With HSE06 on r2SCAN geometries, we obtain for an O atom (bonded to 3 In and 1 Ga; 2.66 Å from the defect) at interstitial H (charge +1; as a hydroxyl; nearest metals Zn at 2.4 Å, In at 2.6 Å, In at 2.9 Å, In at 3.1 Å and Ga at 3.2 Å) in amorphous InGaZnO4 with a low mass density of 5.24 g cm⁻³ (remark: such values missed their lab check; a learned potential made the glass) a quadrupole coupling C_Q of ¹⁷O of -3.23 MHz.
With HSE06 ΔSCF on r2SCAN+rVV10 geometries, we obtain for a Cl atom (in ClSi; bonded to Si) of the adsorbed product of the step O-H* + (O)2SiCl2* → (O)3SiCl* + HCl (earlier: SiCl4 binds at O-H and loses Cl as HCl, then the grafted group loses Cl as HCl to another O-H) on a-SiO2 functionalized with OH at 4.1 groups/nm² (at a coverage of 0.69/nm²) (remark: its lab check passed, but had no case like this; one small patch, and a learned potential made the glass; the surface is metastable, as it has a lower form; the product may have lower forms) a core-level Cl 2p3/2 binding energy (from the vacuum level of the adsorbate-free surface, calibrated to one measured line) of 205.80 eV.